Simulation summary

[harmonic transition-state theory on r2SCAN+rVV10//rev-vdW-DF2] decomposition of surface-bound RuH2(PF3) to surface-bound RuH(PF3) and hydrogen adatom on Ru(0001) (remark: the same calculation in rev-vdW-DF2 missed its lab check on barriers; a bond is so stretched that an adsorbate may be little more than its pieces; a ligand is bound by another atom than usual; the barrier may be too low, as DFT didn't follow the whole path): log10 of the backward rate constant in s⁻¹ (300 °C, per site at unit coverages) = 6.9
[harmonic transition-state theory on optB88-vdW//rev-vdW-DF2] decomposition of surface-bound MoO(OH)I2 to surface-bound MoO2I2 and hydrogen adatom on Mo(321) (remark: the same calculation in rev-vdW-DF2 missed its lab check on barriers; the barrier may be far too high, as the path may not begin at the reactant's lowest pose): log10 of the backward rate constant in s⁻¹ (300 °C, per site at unit coverages) = -0.3